r2SCAN predicts that an O atom (bonded to 2 In and 2 Zn; 2.87 Å from the defect) (the lower in shift of 2 such) at an O vacancy holding one H (charge -1; as H on metal; the missing O was bonded to 2 In and 2 Zn; nearest metals Zn at 1.9 Å, In at 2.1 Å, Zn at 2.4 Å, In at 2.5 Å and Zn at 2.9 Å) in amorphous indium zinc oxide with an atomic In:Zn ratio of 1:2 (remark: not checked against measurements; a learned potential made the glass; it may ionize in a larger cell; metals trap two of the electrons, and in HSE06 such forms are almost never as stable as charge +1; includes a lasting rearrangement of the glass; without the cell's charged background, about 0.2 eV higher per unit of positive charge; with the core hole its sign may differ) has an initial-state O 1s core-level binding energy shift relative to the O average in the defect-free film of -0.10 eV and an initial-state oxygen 1s core-electron binding energy minus that of the same atom without the defect of 0.04 eV.
PBEsol on HSE06 geometries gives a hydrogen–fluorine defect pair (H<sub>i</sub>–F<sub>O</sub>) in HfSiO<sub>4</sub> [I4<sub>1</sub>/amd] (charge -1, spin 1/2, about C1 symmetry, nucleus: O with 1 Si at 1.67 Å and 2 Hf at 2.09 to 2.14 Å, 4.73 Å from the atom with the most spin) (remark: this charge is never the stable one) an isotropic hyperfine parameter a for ¹⁷O of -7.62 MHz, an anisotropic ¹⁷O hyperfine coupling constant b (A∥ = a + 2b) of -0.86 MHz, an eQV_zz/h at the ¹⁷O nucleus of 2.29 MHz and a Voronoi spin population of the atom of 0.006 electrons.
PBEsol ΔSCF on HSE06 geometries gives an O atom (bonded to 1 Si at 1.64 Å and 2 Hf at 2.15 to 2.27 Å; 2.6 Å from the defect's centre; 0.2 Å into the amorphous SiO2 from the interface) at interstitial H (charge -1; 0.5 Å into the amorphous SiO2 from the interface) in a stack of non-crystalline Hf<sub>0.5</sub>Zr<sub>0.5</sub>O<sub>2</sub> layer over a non-crystalline SiO<sub>2</sub> underlayer (remark: atoms' shifts narrowly missed their lab check; one small model of the interface; includes a wider rearrangement of the stack; includes this model's interface dipole) an O 1s binding energy shift relative to the average inside the defect-free amorphous Hf<sub>0.5</sub>Zr<sub>0.5</sub>O<sub>2</sub> of 0.85 eV, an initial-state contribution to the O 1s core-level shift relative to the mean line position inside defect-free amorphous Hf<sub>0.5</sub>Zr<sub>0.5</sub>O<sub>2</sub> of 0.10 eV and a total minus initial-state O 1s BE shift, both measured from the mean line inside the amorphous Hf<sub>0.5</sub>Zr<sub>0.5</sub>O<sub>2</sub> with the defect absent of 0.75 eV.
HSE06 + transition-state theory with a kT/h prefactor gives a silicon dangling bond backed by two Si and one Ge near the interface of SiO<sub>2</sub> on Si<sub>0.5</sub>Ge<sub>0.5</sub>(001) biaxially strained to Si (0.8 Å into the Si0.5Ge0.5 from interface 2, total charge 0, reaction: Si• + HCl → Si-Cl + H) (remark: one path at one site in one model; a route with other bond changes is lower; the released atom ends up bonded, not free; not checked against measurements) a log10 of the zero-point-energy-corrected forward reaction frequency in Hz (s⁻¹) at 125 °C of 8.7, a log10 of the zero-point-energy-corrected forward reaction frequency in Hz (s⁻¹) at 400 °C of 10.6, a log10(k<sub>reverse</sub> [s⁻¹]) at 125 °C, incl. ZPE of -3.4 and a log10(k<sub>reverse</sub> [s⁻¹]) at 400 °C, incl. ZPE of 3.5.
r2SCAN predicts that the recoil ejection of Si from the surface of a-SiO<sub>2</sub> with 1.4 free OH/nm² (PKA: Si with 4 Si–O bonds to the surface, depth from topmost atom: 1.27 Å, direction: outward normal, cell: 1.45 nm², temperature: 0 K) (remark: a learned potential made the glass) has a mean silicon-oxygen bond length to the surface before the kick of 1.65 Å, an atoms-in-molecules (AIM) charge on the kicked Si before the impulse of 3.21 e and an average Bader charge on the bonded O neighbours prior to recoil of -1.60 e.
DD-PBE0 on HSE06 geometries gives a silicon–nitrogen defect pair (Si<sub>Zr</sub>–N<sub>O</sub>) in m-ZrO<sub>2</sub> (charge 0, spin 1/2, on the O site with 4 Zr at a mean 2.21 Å, about C1 symmetry, nucleus: O with 3 Zr at 2.04 to 2.12 Å, 2.64 Å from the atom with the most spin) (remark: this charge is never the stable one) an isotropic hyperfine parameter a for ¹⁷O of -3.11 MHz, an anisotropic ¹⁷O hyperfine coupling constant b (A∥ = a + 2b) of -1.93 MHz, an eQV_zz/h at the ¹⁷O nucleus of -1.17 MHz and a Voronoi spin population of the atom of 0.010 electrons.
optB88-vdW//rev-vdW-DF2 predicts that the reaction Al(dmap)(CH3)2* → Al(dmap)(CH3)* + CH3* on Al-terminated NiAl(100) (dmap: 1-dimethylamino-2-propoxide) (remark: this method puts whole depositions too far uphill) has a reaction energy at infinite separation of the adsorbed species of -0.47 eV.
LDA gives Sb/N co-substituted anatase TiO<sub>2</sub> with 1 Sb on the Ti sublattice and 1 N on the O sublattice per 16 f.u. (fully optimized lattice, most stable atomic arrangement found) (remark: the same calculation in r2SCAN+rVV10 missed its lab check; these methods wrongly put other TiO2 phases below rutile) a relative phase energy E − E(rutile) of -18.3 meV per formula unit.
r2SCAN gives a silicon–silicon defect pair (Si<sub>Ge</sub>–Si<sub>Ge</sub>) in α-quartz GeO<sub>2</sub> [P3<sub>1</sub>21] (charge 0, atom: Si with 4 O at 1.62 to 1.63 Å, part of the defect) a ground-state Bader charge of Si of 3.24 e.
r2SCAN+rVV10 predicts that the reaction Si-O + H2S → Si-SH + H-O of one molecule with one Si-O bond in amorphous Si<sub>36</sub>F<sub>8</sub>O<sub>68</sub> representing fluorosilicate glass (SiOF) with 7 at.% F (at one 1.59 Å bond picked as typical, with the attacked Si bonded to 1 F and 3 O, and the leaving O to 2 Si at an angle of 153° to the bond, with the molecule beside it, before it reacts) (remark: the glass is a bond-switching model) has a leaving-group distance d(Si–O_lg) at the attacked Si of 1.59 Å, a separation between the Si under attack and the incoming molecule's S of 3.96 Å, a r(S_mol···H_transferred) of 1.34 Å and a distance between the leaving O and the transferred H of 3.16 Å.
r2SCAN predicts that the Co-N pair (Co on Cu's site and interstitial N) in Cu [Fm-3m] (108-site supercell, 3.12 Å apart, sharing 3 host neighbours, N beside 6 Cu) has a change in relaxation volume upon pair formation of -0.2 Å³, a largest displacement among the host lattice atoms of 0.13 Å, a QTAIM atomic charge q(Co) of 0.21 e, a shortest Co-Cu interatomic distance of 2.51 Å, a displacement of Co from the ideal lattice site of 0.03 Å and a QTAIM atomic charge q(N) of -1.20 e.
rev-vdW-DF2 gives HF_ads on iridium (100) a ΔZPE_ads of 0 eV, a Bader net charge Q<sub>ads</sub> of -0.07 e, an adsorption-induced work function shift Δφ for a surface area of 1.19 nm² per adsorbate of 0.49 eV and a maximum harmonic vibrational wavenumber of the adsorbate of 3615 cm^-1.
r2SCAN+rVV10 gives polar orthorhombic (Pca21) Hf0.5Zr0.5O2 with Ba on 3.12% of the cation sites and compensating vacancies on 1.56% of the O sites ((111) film at -1% biaxial strain, one quasi-random Zr16Hf15BaO63 cell, uniform polarization reversal with the polar and spacer layers swapping roles) (remark: not checked against measurements) a transition-state energy for polarization switching, relative to the initial polar state of 65.1 meV per formula unit, an energy of the switched state referenced to the as-built state, dopants staying on the same sites of 35.5 meV per formula unit, a spontaneous polarisation along c, taken as half the switched charge of 50.8 μC/cm2 and an out-of-plane spontaneous polarisation of 29.9 μC/cm2.
DD-PBE0 on HSE06 geometries gives a silicon–carbon defect pair (Si<sub>N</sub>–C<sub>N</sub>) in β-Si<sub>3</sub>N<sub>4</sub> (charge -1, spin 1/2, on the N site with 3 Si at a mean 1.73 Å and the N site with 3 Si at a mean 1.73 Å, about C1 symmetry, nucleus: Si with 4 N at 1.69 to 1.73 Å, 2.99 Å from the atom with the most spin) (remark: this charge is never the stable one; the isotropic part lacks core polarization) an isotropic hyperfine interaction with the ²⁹Si nucleus of -47.6 MHz and an axial component b of the ²⁹Si hyperfine tensor (A∥ = a + 2b) of -1.72 MHz.
rev-vdW-DF2 predicts that CH3OH adsorbed on Ru(0001) precovered with 9.8 O per nm² (1.02 nm² cell) has a shortest O–Ru bond length between adsorbate and surface of 2.20 Å, a longest C–H bond in the adsorbed species of 1.10 Å, a length of the C–O bond in the adsorbed state of 1.46 Å and a length of the O–H bond in the adsorbed state of 0.98 Å.
HSE06 on r2SCAN geometries gives B substituting for C at the Si core of a 90° Shockley partial in SiC [F-43m] (Burgers vector 1/6⟨112⟩, line along ⟨110⟩, glide plane (111), core structure: glide set, with the double-period reconstruction, one defect per 12.3 Å of line) (remark: not checked against measurements) a stable q (core site, E<sub>F</sub> − E<sub>V</sub> = E<sub>g</sub>/2) of 1 e, a most stable charge state in the bulk with the Fermi level at mid-gap of -1 e, a core-site defect level (+1/-1) above bulk E<sub>v</sub> of 1.48 eV, a (+1/0) transition level above the bulk valence band maximum for the defect in bulk material of 0.13 eV and a (0/-1) transition level above the bulk valence band maximum for the defect in bulk material of 0.67 eV.
PBEsol on HSE06 geometries gives an oxygen–sulfur defect pair (O<sub>i</sub>–S<sub>Ge</sub>) in diamond-cubic Ge (at the measured lattice, charge +1, spin 1/2, about C1 symmetry, nucleus: Ge with 4 Ge at 2.44 to 2.45 Å, 3.94 Å from the atom with the most spin) a Voronoi spin population of the atom of 0.025 electrons.
PW6B95-D3(BJ)//ωB97X-D3(BJ) predicts that the protonolysis reaction VCl<sub>4</sub> + (CH<sub>3</sub>)<sub>3</sub>CNH<sub>2</sub> → V((CH<sub>3</sub>)<sub>3</sub>CNH)Cl<sub>3</sub> + HCl in the gas phase (remark: the same calculation in ωB97M-V missed its lab check on transition metals' reaction enthalpies) has a Δ<sub>r</sub>H(298 K) of -1.5 kJ/mol.
harmonic transition-state theory on rev-vdW-DF2 predicts that the reaction Al(C2H5)3Cl* + ZrCp2Cl* → Zr(C2H5)Cp2Cl* + Al(C2H5)2Cl* on Al-terminated D023-ZrAl3(110) (remark: this method missed its lab check on barriers; the path's real top is probably higher; only an estimate, as no saddle converged) has a log10 of the forward reaction rate per site in s⁻¹ at unit coverages and 200 °C of 0.0, a log10 of the forward reaction rate per site in s⁻¹ at unit coverages and 300 °C of 2.2, a log10 of the forward reaction rate per site in s⁻¹ at unit coverages and 400 °C of 3.8 and a common logarithm of the rate constant of the back reaction in s⁻¹ per site, at 300 °C and unit coverages of 3.4.
RPBE on r2SCAN geometries predicts that vacancy-mediated migration of lithium in IrSi [Pnma] (substitutional on the Si site, paired with a Si vacancy, b < a < c setting) (remark: not checked against measurements; activation energies built on it missed their lab check) has an activation energy for migration in the [010] direction of 0.78 eV, an upper-bound activation energy for migration in three dimensions of 1.54 eV and an energy of the highest solute–vacancy exchange transition state above the lowest-energy solute–vacancy pair of 0.15 eV.
HSE06 gives La on Hf's site next to interstitial H in HfO2 [Pca21] (in its lowest form at each charge) (remark: not checked against measurements) a shift of the defect formation energy on -1.5% hydrostatic volume change, q = -2, Fermi level pinned at the valence band maximum of 345 meV, a shift of the defect formation energy on +1.5% hydrostatic volume change, q = -2, Fermi level pinned at the valence band maximum of -323 meV, a strain-induced shift in formation energy under -2% in-plane biaxial strain on (001), q = -2, E<sub>F</sub> = E<sub>VBM</sub> of 392 meV, a strain-induced shift in formation energy under +2% in-plane biaxial strain on (001), q = -2, E<sub>F</sub> = E<sub>VBM</sub> of -406 meV, a change in defect formation energy at -1% strain under uniaxial stress along [100], charge state -2, Fermi level at the VBM of 38 meV and a change in defect formation energy at +1% strain under uniaxial stress along [100], charge state -2, Fermi level at the VBM of -39 meV.
LAK on r2SCAN geometries gives the nearest metal to an H on metal at an O vacancy holding one H (charge +1) in amorphous indium gallium oxide with an atomic In:Ga ratio of 2:1 (remark: such values missed their lab check, which had only other elements; a learned potential made the glass; some sites include a lasting rearrangement of the glass) a mean magnitude of the ¹¹⁵In quadrupolar coupling constant C_Q over 10 sites where that atom is In of 164 MHz, a min abs(C_Q) for ¹¹⁵In over 10 sites where that atom is In of 73 MHz, a largest ¹¹⁵In NMR quadrupolar coupling magnitude C_Q among 10 sites where the atom in question is indium of 287 MHz, a site-to-site variation in the absolute ¹¹⁵In quadrupole coupling constant C_Q (1σ, 10 indium sites) of 80 MHz, a magnitude of the ¹¹⁵In quadrupole coupling constant C_Q (e²qQ/h), mean of 3 sites bonded to 4 O and 1 H of 245 MHz and a magnitude of the ¹¹⁵In quadrupole coupling constant C_Q (e²qQ/h), mean of 5 sites bonded to 5 O and 1 H of 105 MHz.
r2SCAN+rVV10 on rescaled rev-vdW-DF2 geometries gives H migration toward the surface in the Si/Ti-terminated C54-TiSi<sub>2</sub>(131) slab (a < b < c setting, H coverage 1.4 nm⁻², outward, lowest-energy site ≤ 2.15 Å deep → lowest-energy surface site) (remark: not checked against measurements) an overall energy barrier without zero-point correction of 0.21 eV.
r2SCAN+rVV10 with HSE06 band edges gives interstitial H in 2H-MoTe2 [P63/mmc] (in the growth that favours it most, with chemical potentials relative to the elements of -0.71 eV for H) (remark: not checked against measurements) a charge-state +1 formation energy (E<sub>F</sub> at the VB maximum) of 0.42 eV, a charge-state 0 formation energy (E<sub>F</sub> at the VB maximum) of 1.41 eV, a charge-state -1 formation energy (E<sub>F</sub> at the VB maximum) of 2.74 eV and a formation energy with the Fermi level at midgap of 1.02 eV.